Calculated properties

Task: estimate the HSE06 on r2SCAN geometries result for a Zn atom (bonded to 4 O; 2.87 Å from the defect) at interstitial H (charge -1; as H on metal; nearest metals Ga at 1.6 Å, Zn at 2.9 Å, Ga at 3.2 Å, In at 3.2 Å and Ga at 3.3 Å) in amorphous InGaZnO4 (a-InGaZnO4) (remark: such values missed their lab check; a learned potential made the glass; usually not the lowest form at this charge).
Answer: ⁶⁷Zn quadrupolar coupling constant C_Q 14.4 MHz